DFT results

Crystal & Symmetry & Method & Cell volume per atom [Å3/atom] \\
\hline
ScMnAl2Si2 & P63/mmc & r²SCAN & 14.6 \\